Simulation summary

| compound | method | new Pt–N bond length in the first product [Å] | Mayer bond order of the first product's new platinum–nitrogen bond | Hirshfeld charge q(Pt) in the first product [e] | H-C bond length in the second product (bond formed by the reaction) [Å] | Mayer bond order of the new H-C bond in the second product |
|---|---|---|---|---|---|---|
| the gas-phase protolysis Pt(MeCp)(CH3)3 + HN(CH3)2 → Pt(N(CH3)2)(MeCp)(CH3)2 + CH4 | ωB97X-D3(BJ) | 2.03 | 0.78 | 0.53 | 1.10 | 1.00 |